bare, unpassivated amorphous Al$_2$O$_3$, surface Al atom (bonded to 3 O, and to Cl of the adsorbate; 0.2 Å below the adsorbate-free surface's top heavy atom) beside intact adsorbed HfCl4, adsorbed at a surface density of 0.90 × 10¹⁴ per cm² / PBEsol ΔSCF on r2SCAN+rVV10 geometries (remark: its lab check passed, but had no case like this; one small patch, and a learned potential made the glass; its calibration, in a metal, may not carry over; at best metastable, as a reacted form is lower) / Al 2p3/2 XPS binding energy referred to the vacuum level of the surface before adsorption and calibrated to a single measured peak 79.84 eV